Simulation summary

Compound, Space group, System, Method, Vacuum work function [eV]
BaMg12, I4/mmm, "(101) surface, ending in Mg over 4 Mg", DFT-r2SCAN, 3.7
(11-20)-oriented hexagonal V3AsTe3 surface, P6_3/m, "terminated by Te over Te, VTe and V", DFT-r2SCAN, 5.2
(001)-oriented α-ThSi2-type lanthanum digermanide surface, -, terminated by Ge over La, DFT-r2SCAN, 4.2
(001)-oriented tetragonal SrCo2Ge2 surface, I4/mmm, terminated by Sr over Ge, DFT-r2SCAN, 2.7
(10-10)-oriented hexagonal BaPtSb surface, P-6m2, terminated by Ba over Sb, r2SCAN+rVV10, 1.9
(100)-oriented orthorhombic Sr4Zn3Al surface, Pmm2, terminated by Sr2Zn2 over Sr2ZnAl, DFT-r2SCAN, 2.7
GeV4Se8, I-4m2, "(101) surface, ending in V over 2 Se", DFT-r2SCAN, 4.2
Ti3Sb, Pm-3n, "(100) surface, ending in Ti over Ti2Sb", DFT-r2SCAN, 3.1
(0001)-oriented hexagonal La5Bi3 surface, P6_3/mcm, terminated by 2 La over La3Bi3, r2SCAN+rVV10, 2.6
(001)-oriented monoclinic V5Te8 surface, C2/m, terminated by 2 Te over V, r2SCAN+rVV10, 5.2
Mn2RuSn, I-4m2, "(101) surface, ending in half a plane of Mn over Mn and Ru", DFT-r2SCAN, 3.8
Nb5Si3, I4/mcm, "(100) surface, ending in Nb over Si", DFT-r2SCAN, 4.3
(10-1)-oriented monoclinic HgIn4Te2Se surface, P2/m, terminated by a half-occupied layer of In over HgTe, r2SCAN+rVV10, 4.3
(101)-oriented tetragonal Pt2RhSb surface, P4/mmm, terminated by PtRh over PtSb, DFT-r2SCAN, 4.6
(111)-oriented tetragonal Fe2MnGe surface, P4/mmm, terminated by Fe2MnGe over Fe2MnGe, DFT-r2SCAN, 4.5
NiPt5, P4/mmm, "(103) surface, ending in NiPt5 over NiPt5", DFT-r2SCAN, 5.5
(201)-oriented orthorhombic Sc2Pt3Si2 surface, Pbam, terminated by Si over Sc, DFT-r2SCAN, 4.4
La2PtCu, Pmc21, "(001) surface, ending in half a plane of La over La and Pt", DFT-r2SCAN, 2.6
(100)-oriented monoclinic ordered Ba0.5Ca0.5Sb2 surface, Pm, terminated by Ba over Sb, r2SCAN+rVV10, 1.9
(110)-oriented cubic ScCu4Sn surface, F-43m, terminated by a half-occupied layer of Cu over ScCu2Sn, DFT-r2SCAN, 4.2
(110)-oriented Heusler Co2VSi surface, -, terminated by Co2VSi over Co2VSi, DFT-r2SCAN, 4.7
(001)-oriented orthorhombic Ho3Co2Ge3 surface, Cmcm, terminated by Ho over Co, DFT-r2SCAN, 2.9
(011)-oriented orthorhombic YCu2 surface, Imma, terminated by YCu over Cu, DFT-r2SCAN, 3.0
(10-10)-oriented hexagonal Fe6Ge2Si surface, P-62m, terminated by Fe over Ge, DFT-r2SCAN, 4.6
(100)-oriented tetragonal Hf2ZrAl surface, P4/mmm, terminated by HfAl over HfZr, DFT-r2SCAN, 3.6
(001)-oriented orthorhombic YIrSn surface, Pnma, terminated by Y over Ir, DFT-r2SCAN, 3.4
(111)-oriented D03 LaMg3 surface, -, terminated by Mg over Mg and Mg, DFT-r2SCAN, 2.8
(101)-oriented tetragonal RuIrPdPt surface, P4mm, terminated by a half-occupied layer of Ru over Ir, DFT-r2SCAN, 4.9
(10-10)-oriented hexagonal Li2Pd surface, P6/mmm, terminated by Li over Pd, DFT-r2SCAN, 2.9
(100)-oriented cubic tetranickel nitride surface, -, terminated by 2 Ni over Ni2N, DFT-r2SCAN, 4.5
(101)-oriented tetragonal Rh2TiAl surface, I4/mmm, terminated by a half-occupied layer of Rh over Al, DFT-r2SCAN, 4.6
Nb2Co21B6, Fm-3m, "(100) surface, ending in 4 Co over 4 Co and Co5B4", DFT-r2SCAN, 4.4